{"compound": "Sn2CuIn", "space_group": "P4/mmm, no. 123", "method": "PET-OMat-S (machine-learned potential)", "elastic stiffness constant C44 [GPa]": 2.73, "Poisson's ratio (Voigt–Reuss–Hill average)": 0.434}
{"compound": "Cu2MgGeSe4", "space_group": "I-4, no. 82", "method": "SevenNet-l3i5 (machine-learned potential)", "elastic stiffness constant C44 [GPa]": 25.14, "Poisson's ratio (Voigt–Reuss–Hill average)": 0.356, "longitudinal acoustic velocity (polycrystalline average) [km/s]": 4.139, "transverse acoustic velocity v_T in polycrystalline form [km/s]": 1.960, "Debye characteristic temperature from elastic data [K]": 229.6}
{"compound": "CaSn2S3", "space_group": "I4/mmm", "method": "GGA-PBEsol", "elastic stiffness constant C44 [GPa]": 18.58, "Poisson's ratio (Voigt–Reuss–Hill average)": 0.268, "longitudinal acoustic velocity (polycrystalline average) [km/s]": 4.867, "transverse acoustic velocity v_T in polycrystalline form [km/s]": 2.741, "Debye characteristic temperature from elastic data [K]": 317.4}
{"compound": "InGa5As6", "space_group": "P31m, no. 157", "method": "PET-OMAD-S (machine-learned potential)", "elastic stiffness constant C44 [GPa]": 30.37, "Poisson's ratio (Voigt–Reuss–Hill average)": 0.263, "empirical-model Hv [GPa]": 5.267, "longitudinal acoustic velocity (polycrystalline average) [km/s]": 4.499, "transverse acoustic velocity v_T in polycrystalline form [km/s]": 2.551, "Debye characteristic temperature from elastic data [K]": 294.5}